[r2SCAN meta-GGA] C2SiZr (P3m1, no. 156): volume per atom = 13.3 A^3/atom
[DFT (PBEsol)] Cd2HgS4Zn (P3m1, no. 156), P3m1 order with 40% unlike pairs: volume per atom = 23.6 A^3/atom